* tetragonal Au5Ag (P4/mmm, no. 123): LDA density of states within about 0.4 eV of the Fermi energy 0.287 states/eV per atom
* rhombohedral Ca2PtNi3 (R-3m, no. 166), neutral interstitial N atom, supercell of 24 atoms: HSE06 density of states within about 0.4 eV of the Fermi energy 0.380 states/eV per atom
* Pd2Au3In3 (P31m), Ni substituting for Au, 1 in 9: r2SCAN density of states within about 0.4 eV of the Fermi energy 0.272 states/eV per atom
* PtPd9Bi2 (P4/mmm), neutral Bi vacancy, 24-atom cell: SCAN+rVV10 density of states within about 0.4 eV of the Fermi energy 1.134 states/eV per atom
* bcc Ta: SCAN density of states within about 0.4 eV of the Fermi energy 1.306 states/eV per atom
* tetragonal Sc2TiSnN (P4/mmm, no. 123), vanadium on the Sc site, sublattice concentration 1/12: HSE12 density of states within about 0.4 eV of the Fermi energy 0.357 states/eV per atom, spin polarization ratio near the Fermi energy -2.08 %, M_tot per cell 8.682 μ_B, maximum spin magnetic moment on a single atom 2.203 μ_B
* hexagonal YPt2Ge (P6_3/mmc, no. 194): PBEsol density of states within about 0.4 eV of the Fermi energy 0.398 states/eV per atom
* Sn4S5Te3 (Pm): SG4 density of states within about 0.4 eV of the Fermi energy 0.184 states/eV per atom